Simulation summary

r2SCAN ΔSCF on r2SCAN+rVV10 geometries run on W(110), with half a layer of O in threefold hollows (2×1), surface W atom (bonded to O and 10 W, and to S of the adsorbate; 1.1 Å below the adsorbate-free surface's top heavy atom) beside reacted EtSH (split into C2H5S (on W) and H (on W)), coverage 0.88 per nm² (remark: its lab check passed, but had no case like this; other products may be lower) finished: core-level W 4f7/2 binding energy (from the Fermi level, calibrated to one measured line) = 31.59 eV, core-level W 4f7/2 binding-energy shift (relative to the substrate's own line) = 0.20 eV, initial-state part of the W 4f7/2 shift (relative to the substrate's own line) = 0.32 eV, final-state (screening) part of the W 4f7/2 shift (relative to the substrate's own line) = -0.12 eV